Computed values

| Crystal | Case | Method | Remark | Isotropic value of the ⁶⁷Zn hyperfine A tensor [MHz] | ⁶⁷Zn hyperfine coupling Axx (smallest-magnitude principal value) [MHz] | Principal ⁶⁷Zn HFCC (middle in magnitude) [MHz] | Principal ⁶⁷Zn hyperfine coupling constant of largest magnitude [MHz] |
|---|---|---|---|---|---|---|---|
| reduced-density amorphous InGaZnO4 (ρ = 5.24 g cm⁻³) | Zn atom (neighbours O at 1.90, 1.93 and 2.13 Å; nearest metal Ga at 2.75 Å; 1.7 Å from the defect) at an O vacancy (charge +1; the missing O was bonded to 1 In and 2 Zn; nearest metals Zn at 1.7 Å, In at 2.2 Å, Zn at 2.3 Å, Zn at 3.7 Å and In at 4.0 Å) | r2SCAN meta-GGA | not checked against measurements; a learned potential made the glass; the isotropic part lacks core polarization; this form is never the stable one in HSE06 | 152 | 143 | 146 | 167 |
| gallium zinc oxide (amorphous, 1 Ga per 5 Zn) | Zn atom (neighbours O at 1.78, 1.81 and 2.46 Å; nearest metal Zn at 2.83 Å; 2.32 Å from the defect) at an O vacancy (charge +1; the missing O was bonded to 1 Ga and 2 Zn; nearest metals Ga at 1.7 Å, Zn at 1.9 Å, Zn at 2.3 Å, Zn at 3.3 Å and Zn at 3.6 Å) | HSE06 on r2SCAN geometries | not checked against measurements; a learned potential made the glass; the structure isn't a minimum in HSE06; the isotropic part lacks core polarization; this form is never the stable one in HSE06 | -15.9 | -14.0 | -15.2 | -18.6 |